- SiGe (F-43m) with Tl on 3.12% of the Si sites (7.3×10²⁰ cm⁻³), ordered alloy, periodic array of neutral dopants, at the undoped r2SCAN lattice, no spin-orbit coupling: TASK on r²SCAN geometries (remark: the same calculation in HSE06 missed its lab check) calculated change in E_g with doping (host-like valence edge to host-like conduction edge) -0.170 eV
- F-43m InP containing 3.1×10²⁰ cm⁻³ of Te_P defects (1.56% of P sites), without spin-orbit coupling, r2SCAN+rVV10 cell size and shape kept as before doping, periodically spaced neutral dopants: LAK on r²SCAN geometries (remark: the same calculation in HSE06 missed its lab check) calculated change in E_g with doping (host-like valence edge to host-like conduction edge) 0.003 eV
- tin-doped R3m InGaZnO4 with a dopant concentration of 1.4×10²¹ cm⁻³ (11.1% of the gallium sites), gallium and zinc occupying different crystal layers, neutral dopant superlattice, r2SCAN cell parameters of the undoped host, SOC excluded: LAK on r²SCAN geometries (remark: the same calculation in HSE06 missed its lab check) calculated change in E_g with doping (host-like valence edge to host-like conduction edge) -0.128 eV
- Lu-substituted ZnO (P63mc, Zn-site dopant fraction 2.78%, dopant concentration 1.2×10²¹ cm⁻³), periodically doped with neutral impurities, r2SCAN cell parameters from before doping, excluding SOC: r2SCAN (remark: the same calculation in HSE06 missed its lab check) calculated change in E_g with doping (host-like valence edge to host-like conduction edge) 0.021 eV